* Pb₅Sb₂OTe [P4/mmm]: N12 bulk modulus B 47 GPa
* MnZn₆CoN₂ [I4/mmm]: GGA-PBEsol (remark: doubtful) bulk modulus B 114 GPa
* Sn4STe3 [R-3m]: PET-OMAD-S (machine-learned potential) bulk modulus B 47 GPa
* BaLaPt₂Bi₂ [P3̄m1]: SevenNet-0 (machine-learned potential) bulk modulus B 50 GPa
* MoNb₅N₆ [P6̄2m]: GGA-PBEsol bulk modulus B 348 GPa
* In₃As₂ [R3̄m]: PET-OMat-S (machine-learned potential) bulk modulus B 43 GPa
* Rb₂K₂CdP₂ [R3̄m]: GGA-PBEsol bulk modulus B 16 GPa
* YScGa₂ [Amm2]: HSE bulk modulus B 75 GPa
* Li2CuVS3Se [Cm]: HSEsol bulk modulus B 18 GPa
* Fr₂Au₆Se₃S [Cm]: r²SCAN bulk modulus B 12 GPa
* BiSAt [P2₁/m]: DFT-LDA bulk modulus B 19 GPa
* SrAu₅ [F4̄3m]: GGA-PBEsol bulk modulus B 115 GPa